PBEsol+SOC gives a Rh substitutional on Si in cubic CaSiO3 perovskite (on 1 of 8 sublattice sites) a net spin magnetic moment per cell of 0.934 Bohr magnetons, a highest spin moment of any atom of 0.433 Bohr magnetons and a maximum magnitude of the site-projected orbital moment of 0.195 Bohr magnetons.
vdW-DF2 predicts that Se substituting for F (site 1 of 3) in Na3ScF6 (space group P21/c) (1 in 24) has a net spin magnetic moment per cell of 1 Bohr magnetons and a highest spin moment of any atom of 0.785 Bohr magnetons.
r²SCAN+D3(BJ)-ATM predicts that a Ge substitutional on P (site 1 of 2) in triclinic MgSb2P2O10 (space group P1) (on 1 of 6 sublattice sites) has a net spin magnetic moment per cell of 1 Bohr magnetons and a highest spin moment of any atom of 0.175 Bohr magnetons.
LDA gives a Rb substitutional on Sr in rhombohedral Ba2SrTeO6 (space group R-3) (on 1 of 4 sublattice sites) a net spin magnetic moment per cell of 0.998 Bohr magnetons and a highest spin moment of any atom of 0.067 Bohr magnetons.
PBEsol+U gives Gd substituting for Pb in alpha-PbO2 (space group Pbcn) (1 in 8) a net spin magnetic moment per cell of 6.003 Bohr magnetons and a highest spin moment of any atom of 6.843 Bohr magnetons.
GGA-PBEsol predicts that a Mn substitutional on Ni (5-fold site) in tetragonal La2Ni3IrGe4 (space group P-4m2) (on 1 of 12 sublattice sites) (remark: doubtful) has a net spin magnetic moment per cell of 1.572 Bohr magnetons.
HSE06 predicts that a Pd substitutional on In in orthorhombic InS (on 1 of 16 sublattice sites) has a net spin magnetic moment per cell of 0.992 Bohr magnetons and a highest spin moment of any atom of 0.485 Bohr magnetons.
TASK predicts that a vanadium substitutional on Ta in tetragonal TaO2 (space group I4_1/a) (on 1 of 8 sublattice sites) (remark: doubtful: the moment doesn't fit the electron count, so bands are partly filled on this k-mesh) has a net spin magnetic moment per cell of 3.528 Bohr magnetons and a highest spin moment of any atom of 2.570 Bohr magnetons.
BEEF-vdW gives a Bi substitutional on Po in cubic Cs2PoI6 (space group Fm-3m) (on 1 of 4 sublattice sites) (remark: doubtful: the moment doesn't fit the electron count, so bands are partly filled on this k-mesh) a net spin magnetic moment per cell of 0.690 Bohr magnetons and a highest spin moment of any atom of 0.048 Bohr magnetons.
r²SCAN+D3(BJ)-ATM predicts that monoclinic Cs8SeCl5Br2 (space group P2/m) (far configuration) has a net spin magnetic moment per cell of 2 Bohr magnetons and a highest spin moment of any atom of 0.874 Bohr magnetons.
PBEsol+SOC predicts that a Se substitutional on Br in rhombohedral KSrBr3 (space group R-3) (4.17% Se-doped) has a net spin magnetic moment per cell of 0.960 Bohr magnetons, a highest spin moment of any atom of 0.464 Bohr magnetons and a maximum magnitude of the site-projected orbital moment of 0.087 Bohr magnetons.
r²SCAN+D3(BJ) predicts that a neutral V vacancy in RbVN2 (space group Fd-3m) (32-atom cell) has a net spin magnetic moment per cell of 4.971 Bohr magnetons and a highest spin moment of any atom of 0.449 Bohr magnetons.
GGA-PBEsol gives an Yb substitutional on Si (site 2 of 2) in moganite (SiO2) (on 1 of 12 sublattice sites) a net spin magnetic moment per cell of 2 Bohr magnetons and a highest spin moment of any atom of 0.976 Bohr magnetons.
GGA-PBEsol gives a Gd substitutional on Lu in hexagonal FrLuS2 (space group P6_3/mmc) (on 1 of 8 sublattice sites) a net spin magnetic moment per cell of 7 Bohr magnetons and a highest spin moment of any atom of 6.915 Bohr magnetons.
SCAN+rVV10 predicts that a Na substitutional on Sr (site 1 of 2) in orthorhombic RaSr3S4 (space group Cmmm) (on 1 of 12 sublattice sites) (remark: doubtful: the moment doesn't fit the electron count, so bands are partly filled on this k-mesh) has a net spin magnetic moment per cell of 0.880 Bohr magnetons and a highest spin moment of any atom of 0.090 Bohr magnetons.
PBEsol+U predicts that a Ba substitutional on Sr in rhombohedral Sr3ScCrO6 (space group R-3c) (16.7% Ba-doped) (remark: not the ground state) has a net spin magnetic moment per cell of 6 Bohr magnetons and a highest spin moment of any atom of 2.424 Bohr magnetons.
MS2 gives a neutral Na-site vacancy in hexagonal Na3Ca3AlSb4 (space group P6_3mc) (44-atom simulation cell) (remark: doubtful) a net spin magnetic moment per cell of 0.500 Bohr magnetons and a highest spin moment of any atom of 0.020 Bohr magnetons.
TM predicts that a Te substitutional on Cl (site 3 of 4) in triclinic SrCl4 (space group P-1) (on 1 of 24 sublattice sites) has a net spin magnetic moment per cell of 1 Bohr magnetons and a highest spin moment of any atom of 0.463 Bohr magnetons.
LDA gives a Cd substitutional on Al (site 1 of 3) in rhombohedral InAl3N4 (space group R3m) (on 1 of 12 sublattice sites) (remark: doubtful: the moment doesn't fit the electron count, so bands are partly filled on this k-mesh) a net spin magnetic moment per cell of 0.614 Bohr magnetons and a highest spin moment of any atom of 0.116 Bohr magnetons.
r²SCAN predicts that a neutral Al-on-As antisite in Ga4AlP4As (space group I-4m2) (50-atom cell) has a net spin magnetic moment per cell of 2 Bohr magnetons and a highest spin moment of any atom of 0.267 Bohr magnetons.
HISS predicts that a neutral O-site vacancy (next to 1 Al and 1 Fe) in tetragonal Sr2FeAlO6 (space group P4/mmm) (40-atom simulation cell) (remark: doubtful) has a net spin magnetic moment per cell of 15.63 Bohr magnetons.
r²SCAN+D3(BJ) predicts that I substituting for S (site 3 of 3) in Hf2PtS6 (space group P-3m1) (1 in 24) (remark: doubtful) has a net spin magnetic moment per cell of 0.152 Bohr magnetons and a highest spin moment of any atom of 0.024 Bohr magnetons.
r²SCAN gives a Mo substitutional on Cu in delafossite CuInO2 (on 1 of 7 sublattice sites) a net spin magnetic moment per cell of 4.927 Bohr magnetons.
r²SCAN+rVV10 gives a neutral K vacancy in Rb3KAg2P2 (space group Pm) (32-atom cell) a net spin magnetic moment per cell of 1 Bohr magnetons and a highest spin moment of any atom of 0.095 Bohr magnetons.